formula; case; method; remark; result
CCHCHC(C)CCHO adsorbed on the Ru(0001) surface; -; r2SCAN+rVV10//rev-vdW-DF2; the same calculation in rev-vdW-DF2 missed its lab check; formation energy (against CH4(g), H2O(g) and H2(g)) 8.27 eV
atomic Mo adsorbed on Mo(110) precovered with 6.2 I per nm²; 1.12 nm² cell; RPBE//rev-vdW-DF2; the same calculation in rev-vdW-DF2 missed its lab check on clean surfaces; "formation energy (against Mo(s)) 1.14 eV; change in adsorption energy from the clean surface (positive if weaker) 0.14 eV"